crystal, space group, system, functional, average distance between Co and its 14 nearest neighbours [Å], average distance between Ni and its 14 nearest neighbours [Å]
Ti4CoNiCu2, P21/m, superlattice period 2 + 2, GGA-PBE, 2.750, 2.773